{"formula": "C8H16N4S2", "sg": "C2/c", "xc": "r²SCAN+rVV10", "conduction-band effective mass [m0]": 9.30}